Simulation summary

| crystal | symmetry | case | method | remark | result |
|---|---|---|---|---|---|
| orthorhombic MoTiV2S8 | Pmm2, no. 25 | Va_S⁰ center (next to 2 Ti and 1 V), 24-atom cell, chemical potentials of the pure elements | DFT-r2SCAN | doubtful: it includes the strain energy of another functional's geometry | defect formation energy 1.38 eV |
| orthorhombic Mg2PN3 | Cmc21, no. 36 | Au_P center, on 1 of 6 sublattice sites | AM05 | doubtful: the moment doesn't fit the electron count, so bands are partly filled on this k-mesh | net spin moment of the cell 1.846 μB; largest spin moment on one atom 0.300 μB |
| orthorhombic IrCs2OCl5 | Cmcm, no. 63 | - | HISS | - | net moment 0.22 μB/atom |
| orthorhombic Al2ZnCu2 | Pmmn, no. 59 | (100) face, film thickness 8.1 Å | DFT-PBEsol | - | work function 4.62 eV |
| rhombohedral IrKSe2 | R-3m, no. 166 | (11-20) face, film thickness 11.6 Å | DFT-r2SCAN | - | surface energy 0.81 J/m2 |
| PbFAt | - | Ag substituting for Pb in a sheet, 1 in 8 | DFT-r2SCAN | - | lattice constant a 4.204 Å; height between the outermost atoms 6.653 Å; mean distance from the doped site to its 4 nearest neighbours 2.898 Å; change in area per atom -1.574 % |
| orthorhombic Sb2OS2 | Cmc21, no. 36 | (110) face, film thickness 14.8 Å | DFT-PBEsol | - | surface energy 0.34 J/m2 |
| tetragonal Nb3Be2 | P4/mbm, no. 127 | substitutional vanadium on the Nb site (12-fold site), on 1 of 18 sublattice sites | DFT-r2SCAN | - | lattice constant a 6.477 Å; lattice constant c 3.358 Å; mean distance from the doped site to its 12 nearest neighbours 2.786 Å; change in volume per atom -1.054 % |